Simulation summary

r2SCAN with semicore states predicts that an O atom (bonded to 4 In at 2.15 to 2.39 Å) in amorphous In-Ga-Zn oxide (In:Ga:Zn = 5:1:3) (defect-free, quenched sample 4) (remark: such values missed their lab check; a learned potential made the glass; the sign means little, as η is near 1) has a quadrupole coupling C_Q of ¹⁷O of -2.58 MHz.

r²SCAN predicts that wurtzite Zn0.67Mg0.33O with Ca on 4.17% of the cation sites (stress-free, one quasi-random Zn30Mg16Ca2O48 cell) (remark: not checked against measurements) has a longitudinal sound speed along c at open circuit of 6.72 km/s.

B2GP-PLYP-D3(BJ)//ωB97X-D3(BJ) gives the gas-phase dissociative ionization e⁻ + SiH3(NHtBu) → SiH2(NHtBu) + H⁺ + 2 e⁻ (remark: not checked against measurements) a thermochemical threshold energy at 0 K of 17.31 eV.

HSE06-D3//r2SCAN+rVV10 predicts that TiI₄ on α-cristobalite SiO₂(101) with 4.9 single silanols per nm² (coverage 0.61 per nm², intact) (remark: the same calculation in r2SCAN+rVV10 missed its lab check) has an adsorption energy (negative if bound) of -0.98 eV.

RPBE predicts that B-doped Σ5 (001) twist grain boundary in bcc Mo (one solute atom per 0.99 nm²) (remark: only its sign in r2SCAN was checked against measurements) has a Rice-Wang change in the work of separation per solute atom (negative if embrittling) (solute at its most stable site on either fracture surface) of 0.41 eV.

r2SCAN-D4/SMD//B3LYP-D4 gives the aqueous cleavage of the Si-N bond of Si(OH)2F-NHSiH3 (a cluster model of silicon nitride) by acid hydrolysis with H3O⁺ (3 further explicit waters, etchant at 1 mol/L, associative path) (remark: this method missed its lab check; the change with temperature is unreliable; ωB97M-V's Si-N barriers are far below those from measured etch rates) a log10 of the Eyring rate per bond in s⁻¹ (80 °C, 1 mol/L of etchant) of 4.4 and a log10 of the Eyring rate per bond in s⁻¹ (160 °C, 1 mol/L of etchant) of 4.1.

r2SCAN+rVV10 gives the reaction Si-O + H2O → Si-OH + H-O of one molecule with one Si-O bond in Si₂N₂O in non-crystalline form (at one 1.63 Å bond picked for a low transition state, with the attacked Si bonded to 3 O and 1 N, and the leaving O to 2 Si at an angle of 120° to the bond, at the transition state) (remark: a learned potential made the glass; the attacked bond doesn't fully break) a Bader charge of the attacked Si of 3.21 e, a Bader charge of the leaving O of -1.57 e, a Bader charge of the molecule's O of -1.39 e and a Bader charge of the transferred H of 0.66 e.

RPBE on rescaled rev-vdW-DF2 geometries predicts that B_Nb in NbSi₂(10-12) (Si-terminated, site depth 1.2 Å) (B relaxes off the site) (remark: the same calculation in rev-vdW-DF2 missed its lab check on pure metals; metastable, as the impurity lies lower away from the site) has a substitution energy (B taken from gaseous BH3 minus 3/2 H2, Nb returned to solid Nb) of 2.50 eV.

rev-vdW-DF2 predicts that hexagonal Cu₃P has a shortest Cu-Cu distance of 2.598 Å and a shortest Cu-P distance of 2.346 Å.

CCSD(T)//ωB97X-D3(BJ) predicts that dissociative electron ionisation of isolated Si(SiH₃)Cl₃ (products: SiCl₃, SiH₃⁺, 2 e⁻) (remark: not checked against measurements) has a thermochemical threshold energy at 0 K of 11.42 eV.

ωB97X-D3(BJ) predicts that gaseous Mo(NtBu)Br2⁻ (quartet, anion of: dibromo(tert-butylimido)molybdenum) (remark: a ground state's spin is unsure) has a Mo-N distance of 1.754 Å, a Mo-Br distance (center to ligand) of 2.543 Å, a Br-Mo-Br angle of 110 degrees, a smallest Br-Mo-N angle of 120 degrees and a largest Br-Mo-N angle of 121 degrees.

RPBE//rev-vdW-DF2 gives the reaction BH2OC(CH3)(CHC(CH3)(O))* → acac* + BH2* on Ni(111) (acac: acetylacetonate) an energy of the transition state relative to the gas-phase reactant of 1.51 eV.